{"formula": "NaLaZr2O6", "sg": "Cm, no. 8", "xc": "GGA-PBE", "enthalpy of formation [eV atom⁻¹]": -3.1}
{"formula": "Ga3Sb2As", "sg": "I-4m2, no. 119", "xc": "rSCAN", "enthalpy of formation [eV atom⁻¹]": -0.3}
{"formula": "Cu2In3Sn", "sg": "Amm2, no. 38", "xc": "r2SCAN meta-GGA", "enthalpy of formation [eV atom⁻¹]": 0.1}
{"formula": "Y2Mn2O7", "sg": "Fd-3m", "xc": "PBE+U", "enthalpy of formation [eV atom⁻¹]": -2.9}